According to DFT-r2SCAN, an O atom (bonded to 2 Ga and 1 Zn; 2.91 Å from the defect) at an O vacancy holding one H (charge +1; as H on metal; the missing O was bonded to 2 In and 1 Zn; nearest metals In at 2.0 Å, In at 2.1 Å, Zn at 2.2 Å, Zn at 3.1 Å and Ga at 3.2 Å) in reduced-density amorphous InGaZnO$_4$ (ρ = 5.24 g cm⁻³) (remark: such values missed their lab check; a learned potential made the glass; the sign means little, as η is near 1) has a nuclear quadrupole coupling constant C_Q of ¹⁷O of 3.50 MHz and a quadrupolar asymmetry of 0.96.